First-principles data

[r²SCAN+rVV10 and HSE06] AgVP2Se6 in P1: longitudinal piezoelectric e constant maximised over direction = 0.19 C m⁻², maximum d33 over all directions = 3.2 pC/N, maximum shear piezoelectric response d_shear = 6.0 pC/N, absolute value of the hydrostatic piezoelectric modulus dh = 1.4 pC/N, highest longitudinal piezoelectric coefficient g = 30.1 mV m/N, maximum thickness-mode electromechanical coupling coefficient k_t² = 0.4 %
[r²SCAN+U] monoclinic nickel oxide Ni5O8 in C2/m, evaluated at temperature T = 600 K: frequency at 50% cumulative lattice thermal conductivity = 91 cm⁻¹, frequency at 90% cumulative lattice thermal conductivity = 225 cm⁻¹
[DFT (r2SCAN)] rhombohedral tungsten manganese carbide W3Mn20C6 in R-3m: magnetization M = 0.00 μ_B/atom
[HSE06 with spin–orbit coupling] TaPtGa in F-43m, holes: 900 K Seebeck coefficient when doped to 1e+18 carriers per cubic centimeter = 747 μV/K, 900 K Seebeck coefficient when doped to 1e+19 carriers per cubic centimeter = 550 μV/K, 900 K Seebeck coefficient when doped to 1e+20 carriers per cubic centimeter = 354 μV/K, 900 K Seebeck coefficient when doped to 1e+21 carriers per cubic centimeter = 178 μV/K
[DFT (r2SCAN)] D019 MoRh3 in P63/mmc: phonon energy at 50% accumulation of the 77 K electrical resistivity = 20 meV
[DFT (r2SCAN)] Sr3TbRhO6 in R-3c, at 600 K: lattice thermal conductivity along the a axis = 2.2 W/m-K, LTC along the b-axis = 2.2 W/m-K, phonon thermal conductivity parallel to c = 3.8 W/m-K
[r²SCAN+rVV10 and r²SCAN] rhombohedral cesium nonachlorodithallate(III) in R-3c: Raman shift of the strongest line = 274 cm⁻¹, strongest Raman peak area as % of total spectral area = 50, Raman efficiency of the strongest peak = 990 ×10⁻⁹ per cm per sr, total Raman scattering efficiency = 2000 ×10⁻⁹ per cm per sr, mean ε∞ = 3.24
[r²SCAN+rVV10] orthorhombic sodium lead iodide Na2PbI4 in Cmmm: phonon cutoff frequency = 164 cm⁻¹, highest LO phonon frequency at Γ = 164 cm⁻¹, phonon band center = 83 cm⁻¹, Debye temperature from the first moment of the phonon density of states = 159 K, largest gap in the phonon spectrum = 15 cm⁻¹, vibrational zero-point energy = 15.4 meV/atom
[hybrid DFT (HSE06)] tetragonal lutetium tungsten oxide LuWO4 in I4_1/a: high-frequency dielectric constant = 4.55, refraction index = 2.13, optical anisotropy Δn = 0.014, normal-incidence reflectivity from ε∞ = 0.131, optical polarizability = 9.30 Å³ per formula unit
[r²SCAN+rVV10] monoclinic NaC6O2Br4 in P2_1/c: Na RMS displacement per axis at 298 K = 0.176 Å, C RMS displacement per axis at 298 K = 0.131 Å, O RMS displacement per axis at 298 K = 0.155 Å, Br RMS displacement per axis at 298 K = 0.157 Å
[DFT (r2SCAN)] orthorhombic Ca3BiO3Cl3 in Pnma, evaluated at temperature T = 300 K: lattice thermal conductivity along the a axis = 0.71 W/m-K, LTC along the b-axis = 0.93 W/m-K, phonon thermal conductivity parallel to c = 0.43 W/m-K
[hybrid DFT (HSE06)] double perovskite barium dysprosium niobate, conduction electrons: 600 K Seebeck coefficient when doped to 1e+18 carriers per cubic centimeter = -729 μV/K, 600 K Seebeck coefficient when doped to 1e+19 carriers per cubic centimeter = -530 μV/K, 600 K Seebeck coefficient when doped to 1e+20 carriers per cubic centimeter = -333 μV/K, 600 K Seebeck coefficient when doped to 1e+21 carriers per cubic centimeter = -140 μV/K
[r²SCAN+U] Ca4MnO5 in I4/m: u_rms,∥c(Ca, 298 K) = 0.070 Å, u_rms of Ca perpendicular to c at 298 K = 0.070 Å, u_rms,∥c(Mn, 298 K) = 0.124 Å, u_rms of Mn perpendicular to c at 298 K = 0.084 Å, u_rms,∥c(O, 298 K) = 0.094 Å, u_rms of O perpendicular to c at 298 K = 0.079 Å
[DFT (r2SCAN)] orthorhombic BaMgTe2O7 in Ama2 (remark: without LO-TO splitting): ω_max(Γ) = 803 cm⁻¹
[DFT (r2SCAN)] tetragonal intermetallic W3Mo in P4/mmm: temperature coefficient of resistance (TCR) at 300 K = 0.37 % per K, specific electrical resistance at 77 K = 0.68 μΩ·cm, 8 nm wire resistivity at 300 K along the best of three axes = 15 μΩ·cm, current-weighted average electron MFP ⟨ℓ⟩ at 300 K = 16 nm, Drude relaxation time at 300 K = 16 fs, electronic contribution to the thermal conductivity at 300 K (Wiedemann–Franz law) = 130 W/m-K
[DFT (r2SCAN)] orthorhombic Zn2(AsO4)(OH) in Pnnm: vibrational free energy at 50 K = 96 meV/atom, vibrational free energy at 100 K = 94 meV/atom, vibrational free energy at 200 K = 84 meV/atom, vibrational free energy at 298 K = 68 meV/atom, vibrational free energy at 600 K = -15 meV/atom, vibrational free energy at 1000 K = -178 meV/atom
[DFT (r2SCAN)] D88 pentamolybdenum trisilicide: bulk resistivity at room temperature = 71.0 μΩ·cm; vs observed: Mo5Si3 (tetragonal T1, I4/mcm): resistivity = 45.9 μΩ cm
[DFT (r2SCAN)] LaSbO4 in P21/c: La RMS displacement per axis at 0 K = 0.035 Å, Sb RMS displacement per axis at 0 K = 0.031 Å, O RMS displacement per axis at 0 K = 0.058 Å
[DFT (r2SCAN)] orthorhombic calcium tetraborate in Pmn2_1, evaluated at temperature T = 600 K: lattice component of thermal conductivity (κl) = 5.2 W/m-K, lattice thermal conductivity κl in the absence of isotopic disorder = 5.4 W/m-K, lattice thermal conductivity at a crystallite size of 100 nm = 4.7 W/m-K, lattice thermal diffusivity = 1.3 mm²/s, constant-volume volumetric heat capacity ρc_v = 4.08 MJ/(m³ K), anharmonic linewidth/frequency (heat-capacity-weighted, %) = 2.2
[r²SCAN+U] Ca3CoRhO6 in P-1: phonon cutoff frequency = 668 cm⁻¹, phonon band center = 311 cm⁻¹, Debye temperature from the first moment of the phonon density of states = 596 K, largest gap in the phonon spectrum = 47 cm⁻¹, vibrational zero-point energy = 57.8 meV/atom, isochoric specific heat capacity (298 K) = 0.590 J g⁻¹ K⁻¹
[DFT (r2SCAN)] triclinic SrSi7P10 in P1 (remark: signs depend on the cell's orientation): ionic contribution to the clamped EO tensor element r11 = 1.04 pm/V, ionic contribution to the clamped EO tensor element r32 = 0.10 pm/V, ionic contribution to the clamped EO tensor element r43 = -0.40 pm/V, ionic contribution to the clamped EO tensor element r13 = 0.06 pm/V, ionic contribution to the clamped EO tensor element r51 = 0.04 pm/V, ionic contribution to the clamped EO tensor element r62 = -0.01 pm/V
[DFT (r2SCAN)] monoclinic strontium hydroxide bromide in C2/m: u_rms(H) along a at 298 K = 0.147 Å, RMS atomic displacement (H, b axis, 298 K) = 0.244 Å, u_rms,∥c(H, 298 K) = 0.244 Å, u_rms(Br) along a at 298 K = 0.129 Å, RMS atomic displacement (Br, b axis, 298 K) = 0.154 Å, u_rms,∥c(Br, 298 K) = 0.143 Å
[r²SCAN+rVV10 and r²SCAN] tetragonal bismuth pentafluoride in I4/m: electron Fröhlich coupling constant = 4.34, e⁻ polaron binding energy = 166 meV, electron-polaron mass m_pol = 2.7 m0, hole–LO-phonon Fröhlich coupling αh = 14.2, mean energy of the longitudinal polar phonons = 36 meV
[r²SCAN+rVV10] rhombohedral scandium bromide in R-3, evaluated at temperature T = 300 K: a-axis lattice thermal conductivity of a single 100 nm grain = 1.9 W/m-K, single-grain lattice thermal conductivity κl (b axis, 100 nm grain) = 1.9 W/m-K, single-grain lattice thermal conductivity κl (c axis, 100 nm grain) = 0.56 W/m-K